DFT results

Crystal	Space group	System	Functional	Result
SrI2	R-3m	two-dimensional crystal, 3 layers	HSE06+D3	average nearest-neighbor distance 3.294 angstrom; z_max − z_min of the atomic positions 17.76 angstrom; mean interlayer distance 7.098 angstrom
Pt3Ti3Ge2Si	Imm2	(100) surface, 6.2 Å film	r2SCAN	average nearest-neighbor distance 2.495 angstrom; extent of the slab's atomic coordinates along the surface normal 4.320 angstrom; separation of the closest pair of atoms 2.398 angstrom
Ga2InN2As	Imm2	(010) surface, 7.3 Å film	r2SCAN	average nearest-neighbor distance 2.065 angstrom; extent of the slab's atomic coordinates along the surface normal 6.056 angstrom; separation of the closest pair of atoms 1.909 angstrom
FeB-type LaSi	-	(001) surface, 6.0 Å film	r2SCAN	average nearest-neighbor distance 2.711 angstrom; extent of the slab's atomic coordinates along the surface normal 4.411 angstrom; separation of the closest pair of atoms 2.475 angstrom
Au2Pd2V	I4/mmm	(110) surface, 7.8 Å film	r2SCAN	average nearest-neighbor distance 2.636 angstrom; extent of the slab's atomic coordinates along the surface normal 6.196 angstrom; separation of the closest pair of atoms 2.438 angstrom
Y4PdZn2Al	-	(10-10) film, about 7 Å thick ({211} on the underlying cubic axes), with Sn for the outermost Al	PBEsol	average nearest-neighbor distance 2.909 angstrom; z_max − z_min of the atomic positions 5.861 angstrom; substituent–host nearest-neighbor distance in the film 3.076 angstrom
Pd2AgSn2	P-3m1	(10-10) surface, 7.8 Å film	r2SCAN	average nearest-neighbor distance 2.672 angstrom; extent of the slab's atomic coordinates along the surface normal 6.338 angstrom; separation of the closest pair of atoms 2.593 angstrom
SrBa2B2O6	C2/m	(100) surface, 8.5 Å film	HSE06	average nearest-neighbor distance 1.717 angstrom; extent of the slab's atomic coordinates along the surface normal 8.010 angstrom; separation of the closest pair of atoms 1.345 angstrom